NaPbPdO4 in C2/c
functional: r2SCAN
effective mass of electrons: 0.86 m₀

Fe₁₀OF₁₉ in Amm2
functional: r2SCAN+U
effective mass of electrons: 31.00 m₀

CsCdInCl₆ in P312
functional: r2SCAN+rVV10
effective mass of electrons: 0.76 m₀

Ba₂ScAlSe₅ in Cmc2₁
functional: r2SCAN+rVV10
effective mass of electrons: 0.59 m₀

ye'elimite (Ca₄Al₆O₁₂(SO₄)) in I-43m
functional: r2SCAN
effective mass of electrons: 0.49 m₀

GeAsP in P1
functional: r2SCAN+rVV10
effective mass of electrons: 0.24 m₀

KRuH₂Br₈ in C2/m
functional: r2SCAN+rVV10
effective mass of electrons: 1.30 m₀

Ce₃N₄ in R-3m
functional: r2SCAN
effective mass of electrons: 21.00 m₀

Hg₂F₅ in P-1
functional: r2SCAN
effective mass of electrons: 6.30 m₀

CaBiO₃ in P2₁/c
functional: r2SCAN
effective mass of electrons: 0.62 m₀

Sr₂Sb₂O₇ in Imma
functional: r2SCAN
effective mass of electrons: 0.34 m₀

BeCr2PaO6 in P1
functional: r2SCAN+U
effective mass of electrons: 17.00 m₀

EuAsO₂I in P2₁/m
functional: r2SCAN
effective mass of electrons: 0.87 m₀

Ra₄LaIr₃O₁₂ in C2/m
functional: r2SCAN
effective mass of electrons: 2.60 m₀

C₁₆H₈BrClF₃NO in P-1
functional: r2SCAN+rVV10
effective mass of electrons: 11.00 m₀

ordered SnSe₁.₅S₀.₅ in R-3m
functional: r2SCAN+rVV10
effective mass of electrons: 0.37 m₀

Ca₂CmTaO₆ in Pc
functional: r2SCAN
effective mass of electrons: 2.60 m₀

Rb₂AcPuTe₄ in P2/m
functional: r2SCAN+rVV10
effective mass of electrons: 37.00 m₀

Tl₂VI₄Cl₂ in C2/m
functional: r2SCAN+U+rVV10
effective mass of electrons: 5.80 m₀

C₇H₈Br₂Pd in Pnma
functional: r2SCAN+rVV10
effective mass of electrons: 1.90 m₀

KSbTeSe in P3m1
functional: r2SCAN+rVV10
effective mass of electrons: 0.18 m₀

Al2Si2O5(OH)4 in Cc
functional: r2SCAN+rVV10
effective mass of electrons: 0.49 m₀

Ba₂CuBr₆ in P2₁/c
functional: r2SCAN+rVV10
effective mass of electrons: 15.00 m₀

CsZr₂(AsO₄)₃ in R-3c
functional: r2SCAN
effective mass of electrons: 5.80 m₀